Computed values

| compound | space group | functional | result |
|---|---|---|---|
| TbAgPb | P6$_3$mc | r²SCAN | nearest-neighbour bond length d(Ag–Pb) 2.86 Å; nearest-neighbour bond length d(Tb–Ag) 3.08 Å |
| KCuAl$_2$Cl$_8$ | R$\bar{3}$ | r²SCAN+rVV10 | nearest-neighbour bond length d(Al–Cl) 2.14 Å; nearest-neighbour bond length d(Cu–Cl) 2.53 Å; nearest-neighbour bond length d(K–Cl) 3.55 Å |